Compound; Theory; Remark; Minimum bond length from adsorbed-species iodine to surface niobium [Å]; Minimum Si-Si bond length between adsorbate and surface [Å]; Minimum bond length from adsorbed-species iodine to surface silicon [Å]; max. I-Si bond length (adsorbate) [Å]; Si-H bond length of the adsorbed species [Å]
SiHI₃(ads) on NbSi₂(10-12) with Si termination; rev-vdW-DF2; "an adsorbate has partly split; some starts fell apart, so it may be short-lived"; 3.00; 2.36; 3.02; 3.10; 1.50